Calculated properties

α-Zr5Si4, (210) slab by r²SCAN → surface energy 2.1 J/m²
TiTa3 [Pm-3n] by r²SCAN → shear modulus 45 GPa, Young's modulus 124 GPa
TaNb2N4 [P4/mmm] by r²SCAN → width of the clear window above the lowest plasmon 0.00 eV, width of the hyperbolic range of photon energy 0.00 eV, chroma C* 15, lightness L* 71, redness a* -14, yellowness b* -7
Y2VO4(PO4) [I-4m2] by HSE → calculated least direct gap 4.67 eV, calculated band gap with spin-orbit coupling 4.67 eV
ErZr3Ru4 [Im-3m] by r2SCAN, with independent particles → film's extinction coefficient k at 365 nm 2.84, film's refractive index n at 365 nm 3.64
Ba2SrC6F5 [P-6m2] by r²SCAN → volume 13 Å³ per atom
trigonal magnesium antimonide, temperature: 300 by Boltzmann equation in the hybrid HSE06 → mean lattice thermal conductivity at 300 K by the Boltzmann equation in HSE06 1.37 W/(m K), lattice thermal conductivity in its worst direction at 300 K by the Boltzmann equation in HSE06 1.34 W/(m K), ratio of the best direction's lattice thermal conductivity to the worst's at 300 K by the Boltzmann equation in HSE06 1.06, mean width of the phonons, as a share of their frequency, at 300 K by the Boltzmann equation in HSE06 7.81 %, share of the lattice thermal conductivity that is tunnelling between modes at 300 K by the Boltzmann equation in HSE06 11.60 %; vs measured: thermal conductivity 1.4 W/(m K) (300 K, lattice part, p-type, approximate)
Mg2Zn2RuMo5N10 [P63/mmc] by r²SCAN → density 7.66 g/cm³, energy above competing phases 112 meV/atom, cohesive energy 5.00 eV/atom, states at Fermi level 0.09 per eV per atom
BiSeCl (bismuth selenochloride) [Pnma] by r2SCAN+rVV10 → volume 28 Å³ per atom
SrPt4As6 [R-3], temperature: 600, bands: hse06, carriers: electrons, doping: 19 by AMSET without the carriers' screening of phonons (r2SCAN's bands fitted to HSE06's, with spin-orbit coupling) → mobility of electrons at 600 K by AMSET 158 cm²/(V s), mobility of electrons at 600 K by AMSET along the second-best axis 166 cm²/(V s), share of polar phonons in the pure crystal's scattering of electrons at 600 K 93 %, rate at which polar phonons scatter electrons in the pure crystal at 600 K 29.3 per ps, mobility with 10¹⁹ electrons per cm³ at 600 K by AMSET 129 cm²/(V s), conductivity with 10¹⁹ electrons per cm³ at 600 K by AMSET 207 S/cm
Ba(IO3)2 [Cc] by r2SCAN+rVV10 → bulk modulus 35 GPa
Be3Sn2P4Se [P1] by r²SCAN → electronic permittivity by r2SCAN 9.04
Ni5Al6O14 [Pmma], temperature: 300 by r²SCAN (remark: without scattering by spins) → mean lattice thermal conductivity with one isotope of each element at 300 K by the Boltzmann equation in r2SCAN 18.13 W/(m K)
ZnNi2O4 [I41/amd], temperature: 300 by Boltzmann equation in the hybrid HSE06 (remark: without scattering by spins) → mean lattice thermal conductivity in HSE06 at 300 K 27.6 W/(m K), lattice thermal conductivity in its worst direction at 300 K by the Boltzmann equation in HSE06 22.49 W/(m K), ratio of the best direction's lattice thermal conductivity to the worst's at 300 K by the Boltzmann equation in HSE06 1.34
RuAsP [Pmn21] by r²SCAN → volume 16 Å³ per atom
ScTcC2 [P63/mmc] by r²SCAN → shear modulus 178 GPa, Young's modulus 437 GPa
calcite-type aluminum orthoborate, gap: G0W0 by r2SCAN with the gap of G₀W₀@r2SCAN, with independent particles → highest principal long-wave refractive index 1.68, energy of the single oscillator that stands for its dispersion 16.7 eV
CaV4O9 [P4/n] by r2SCAN+U → shear modulus 47 GPa, Young's modulus 113 GPa
cubic SrVO3 [Pm-3m] by GGA-PBEsol → density 5.60 g/cm³, energy above competing phases -47 meV/atom, states at Fermi level 0.31 per eV per atom
AgPbBi3Te3 [Pm-3m] by r2SCAN+rVV10 → shear modulus 23 GPa, Young's modulus 61 GPa
MnBeB3 [Pmn21], (010) surface, no spin by r²SCAN → surface energy 2.8 J/m²
Ga2GeO5 [C2/m] by r²SCAN → volume 12 Å³ per atom
Mn4FeS5 [P4/nmm] by r²SCAN → volume 17 Å³ per atom
ZnIn5Sn2O12 [I212121] by r2SCAN, from the optical spectrum → plasma energy of the free electrons 2.61 eV
Y2ThRu6 [R-3m] by r²SCAN → formation energy -0.3 eV per atom
Os2IrB6 [Pmmn] by r²SCAN → magnetic moment 0.0 μB per atom
Cu3Cd6In3Sn2S14 [P1] by r2SCAN+rVV10 → shear modulus 18 GPa, Young's modulus 50 GPa
3C-silicon carbide, temperature: 300, grain: 20 by r2SCAN+rVV10 → lattice thermal conductivity in its best direction at 300 K by the Boltzmann equation in r2SCAN 501.03 W/(m K), mean lattice thermal conductivity with one isotope of each element at 300 K by the Boltzmann equation in r2SCAN 585.15 W/(m K), share of the heat-carrying phonons' scattering that is by four-phonon collisions at 300 K by the Boltzmann equation in r2SCAN 1.0 %, free path beyond which half of the heat is carried at 300 K by the Boltzmann equation in r2SCAN 517.1 nm, lattice thermal conductivity along a at 300 K by the Boltzmann equation in r2SCAN 501.03 W/(m K), lattice thermal conductivity along b at 300 K by the Boltzmann equation in r2SCAN 501.03 W/(m K); vs measured: thermal conductivity 490 W/(m K) (β (3C), single crystal, 300 K)
Mg8CuAg2In3 [P4/mmm] by r²SCAN → volume 20 Å³ per atom
Al6(C3H8N6)F20·2H2O [P1], gap: G0W0 by the Bethe-Salpeter equation (on r2SCAN's bands, from G0W0's gap) → calculated photon energy of the first bright exciton (counted from G0W0's gap) 6.52 eV
Mo5Ru [P-3m1] by r2SCAN+rVV10 → calculated band gap 0.0 eV
alpha-zirconium monosilicide [Pnma], (001) slab by r²SCAN → surface energy 1.9 J/m²